First-principles data

Task: estimate the PBE result for Sr2HfSnO6 in I4/m, #87.
Answer: lattice constant a 5.771 Å, lattice constant c 8.311 Å, density 6.822 g/cm³, mean distance to the nearest neighbour 2.190 Å and shortest distance between two atoms 2.077 Å